Simulation summary

| crystal | space group | system | method | result |
|---|---|---|---|---|
| Dy2MgTiO6 | P21/c, monoclinic | - | DFT-PBEsol | heat of formation -3.4 eV/atom |
| Sc4S3 | Cmmm, orthorhombic | - | DFT (r2SCAN) | crystallographic density Dx 3.42 g cm⁻³; decomposition energy ΔEd (compound minus competing phases) 10 meV/atom; atomisation energy per atom 5.36 eV/atom; N(EF) 0.47 per eV per atom |
| Ti3InC4 | Pm-3m | - | DFT (r2SCAN) | G-modulus 142 GPa; Young modulus 353 GPa |
| Zn2As2O7 (zinc pyroarsenate) | C2/m, monoclinic | - | DFT (r2SCAN) | magnetic moment 0.0 μB/atom |
| La2ZrS5 | Pnma | temperature: 300 | Boltzmann equation in the hybrid HSE06 | average κL at room temperature (HSE06, BTE) 2.20 W/(m K); κL along the lowest-κ direction at room temperature (HSE06, BTE) 1.68 W/(m K); lattice thermal conductivity anisotropy ratio κ_max/κ_min at room temperature (BTE, HSE06) 1.61; avg. phonon linewidth/frequency (300 K, BTE, HSE06) 1.95 %; relative coherence contribution to the lattice thermal conductivity at room temperature (BTE, HSE06) 12.85 % |
| Zn4TeSe3 | R3m | - | perturbation theory (r2SCAN) | high-frequency dielectric constant ε∞ used in the AMSET calculation 6.8 |
| Cs2Mg3Te4 | Ibam, orthorhombic | - | r2SCAN+rVV10 | crystallographic density Dx 4.19 g cm⁻³; decomposition energy ΔEd (compound minus competing phases) -55 meV/atom; atomisation energy per atom 3.12 eV/atom |
| Ba2Ag2Te3 | C2/m, monoclinic | - | hybrid DFT (HSE06) | calculated minimum vertical gap between the valence and conduction bands 2.09 eV |